Simulation summary

compound & symmetry & system & functional & calculated band gap [eV] \\
\hline
YAlSi & P-62m & (10-10) surface, 12.1 Å film & HSE06 & 0.00 \\
In₂GaSb₃ (indium gallium antimonide) & C2/m & (110) slab, t_film = 8.6 Å & HISS & 0.00 \\
Rh4PdAl5 & P4/mmm & (110) surface, 8.3 Å film & HSE06 & 0.00 \\
Nb5Te4 & I4/m & - & HSEsol & 0.00 \\
Na2 O6 Te1 Ti1 & R3 & - & LDA & 2.65 \\
EuCrO₄ (europium chromium oxide) & I4₁/amd & (110) slab, t_film = 7.7 Å & PBEsol & 0.00 \\
ordered Zr₀.₇₅Ti₀.₂₅Se₂ & R3̄m & - & HSE06+D3 & 0.64 \\
Hf4AlP & I422 & - & LDA & 0.00 \\
CaCo₂Si₂ (calcium cobalt silicide) & I4/mmm & (100) slab, t_film = 5.8 Å & HSEsol & 0.00 \\
ordered Cd₀.₂₅Hg₀.₂₅Zn₀.₅Te & Pm & - & HSE06 & 1.35 \\
intermetallic LiMgWPd₉ & I4/mmm & - & HSE06 & 0.00 \\
HfZr₂NbN₄ (hafnium zirconium niobium nitride) & R3̄m & (112̄0) slab, t_film = 4.8 Å & PBEsol & 0.00 \\